DFT results

| compound | symmetry | functional | remark | formation energy from the elements [eV per atom] |
|---|---|---|---|---|
| orthorhombic GaIn$_5$Y$_6$ | Cmmm, No. 65 | vdW-DF3-opt2 | doubtful: it includes the strain energy of another functional's geometry | -0.55 |
| orthorhombic Sn$_3$O$_4$ | Pbam, No. 55 | SevenNet-0 (machine-learned potential) | doubtful: it relaxed to a cell whose proportions differ from the given one's by over 8% | -1.43 |
| Zr3Rh2PdAlIn2 | Amm2 | MS-B86bl | - | -0.79 |
| tetragonal CuMgCa | P4/nmm, No. 129 | BEEF-vdW | - | -0.14 |
| orthorhombic In$_2$Ni$_5$Cu | Amm2, No. 38 | DFT-PBEsol | - | -0.11 |
| rhombohedral Bi$_4$Ga$_4$CdS | R3m, No. 160 | hybrid DFT (HSE06) | doubtful: it includes the strain energy of another functional's geometry | -0.17 |
| monoclinic Hg$_2$SeS | Cm, No. 8 | DFT-PBEsol | - | -0.20 |
| trigonal GaYGe | P3m1, No. 156 | hybrid DFT (HSE06) | doubtful: it includes the strain energy of another functional's geometry | -0.73 |
| orthorhombic Cd$_2$Sn$_4$Te$_5$S | Cmmm, No. 65 | optB86b-vdW | doubtful: it includes the strain energy of another functional's geometry | -0.32 |
| Rb2LiHgF6 | Fm-3m | SevenNet-0 (machine-learned potential) | - | -2.18 |
| monoclinic Sc$_3$Te$_4$ | C2/m, No. 12 | PET-MAD-S 1.6 (machine-learned potential) | - | -1.47 |
| hexagonal Cu$_6$PtNi$_3$Sc$_6$ | P$\bar{6}$, No. 174 | PET-OMat-S (machine-learned potential) | - | -0.40 |